Calculations on Na8SO3 [Pm-3m] with DFT-PBEsol yield an atomic volume of 16.3 A^3/atom.

With DFT-PBE, we obtain for β-lithium aluminide [Fd-3m] (+2% biaxial strain in the (001) plane) a computed VBM–CBM gap of 0.00 eV. Measurements on unstrained LiAl (NaTl type, Fd-3m) find a band gap of 0 eV (metallic, no gap).

With DFT (LDA), we obtain for MgCdO2 [P4/mmm] a polycrystalline shear modulus in the Voigt-Reuss-Hill approximation of 74.34 GPa, an isotropic Young's modulus in the Voigt–Reuss–Hill (VRH) scheme of 193.9 GPa, a maximum phonon frequency at Γ (simulation cell) of 507.2 cm-1, a ν (Hill average) of 0.304, a speed of sound (longitudinal, polycrystalline) of 6.498 km s⁻¹ and a vt (polycrystal) of 3.449 km s⁻¹.

Calculations on BaAu2 [P6/mmm] (+0.5% biaxial strain in the (10-10) plane) with optB88-vdW yield an electronic density of states near the Fermi level (within about 0.2 eV) of 0.322 states/eV per atom, a ⟨vF⟩ of 6.227 10⁵ m/s, an E_strain of 0.166 meV per atom and a mean in-plane stress σ∥ (positive = tensile) of 0.262 GPa.